Computed values

InGa2As3 (space group Cc), Mg on Ga's site, site 4a at 0.5 0.25 -0.0; r2SCAN+rVV10 with HSE06 band edges; transition level above valence band (0/-1) 0.02 eV; transition level below conduction band (0/-1) 0.99 eV
monoclinic InGaZnO4 (space group #10), W-Sn pair (W_In–Sn_Ga), ordered mixed crystal; HSE06 hybrid DFT (remark: Sn_Ga–W_In(+4) can rearrange into a lower defect; Sn_Ga–W_In(+4) may not be converged; W_In(+3) may not be converged); binding energy (positive if they attract) (Fermi level at the valence band's top) -0.76 eV; binding energy (positive if they attract) (Fermi level at mid-gap) -0.76 eV
Ca2BiPtO6 (space group P21/c), (111) surface, ending in O over 3 O, O and Ca; r2SCAN meta-GGA; tensile surface stress averaged over directions 1.2 N/m
tetragonal ThPSe(101) surface (space group #129), top layer Se, then P; r2SCAN meta-GGA; work function 4.07 eV
K2GeAs2 (space group Ibam), (130) surface, ending in K over As and As; r2SCAN+rVV10; outer atoms move out from slab middle (K) -0.06 Å
cubic Ag3Sn2Si3P6 (space group #217), Sn monovacancy; r2SCAN with HSE06 band edges (remark: further charges may be stable); transition level above valence band (0/-1) 0.02 eV; transition level below conduction band (0/-1) 0.49 eV; transition level above valence band (-1/-2) 0.10 eV; transition level below conduction band (-1/-2) 0.42 eV
Nb3SBr6Cl (space group P3m1); r2SCAN+rVV10; layer spacing in the crystal 6.33 Å; shortest contact between layers 3.58 Å
orthorhombic ZnTa2O6(010) surface (space group #60), top layer 2 O, then Ta, from the bulk band edges; HSE06 hybrid DFT; electron affinity 4.48 eV